Crystal  Functional  Remark  ΔH‡(298 K) relative to separated reactants on the singlet surface [kJ/mol]
the gas-phase protolysis AlF3 + H2O2 → Al(OOH)F2 + HF  PBE0-D3(BJ)//ωB97X-D3(BJ)  the same calculation in ωB97M-V missed its lab check on activation energies; the saddle lies below the separated products  -3.4
gas-phase oxidative addition Ru(C2H5)Cp(CO) + Si2H6 → Ru(C2H5)(SiH3)2Cp(CO)  PW6B95-D3(BJ)//ωB97X-D3(BJ)  the same calculation in ωB97M-V missed its lab check on activation energies  38.9